Simulation summary

1. hydrogen-covered 2×1 silicon (001) surface, band of the scissor of GeH2 bonded to two Si (one mode per cell) at the reacting site before the step H* + H* → H2(g) (with both atoms from the first of two neighbouring top atoms that aren't dimerised (SiH-H and GeH-H); each site atom also has an outer H), simulation cell of 2.4 nm²: r2SCAN+rVV10 (remark: not checked against measurements; this method's intensities are noisy on Si and Ge, and weak ones by twofold or more) infrared intensity per cell for polarization perpendicular to the surface 4.7 km/mol
2. amorphous SiO2 with 4.1 OH per nm², band of the twist of CH2 bonded to C and Si (mixed with the rock of CH3 bonded to C; the higher in wavenumber of 2 such; one mode per cell) at the reacting site after the step O-H* + Si(nPr)(OMe)3 → O-Si(nPr)(OMe)2* + MeOH, 1.5 nm² cell: PBEsol (remark: not checked against measurements; one small patch, and a learned potential made the glass; the product may have lower forms; rough, from few k-points) I<sub>IR</sub> per cell (in-plane, x + y) 58 km/mol